First-principles data

r2SCAN meta-GGA gives ferroelectric lithium tantalate (remark: doubtful: two programs disagree under PBEsol) a calculated band gap of 4.29 eV. In the lab, it shows a band gap of 4.7 eV.

r2SCAN meta-GGA gives Na6ZnSn2 (C2/m) (remark: doubtful: so small a gap may close between the k-points) a calculated band gap of 0.04 eV.

PBE0@PBE predicts that In4TeSe2S (Pm) has a calculated band gap of 1.56 eV.

PBE0 predicts that Cd4STe2Se (Pmm2) has a calculated band gap of 2.12 eV.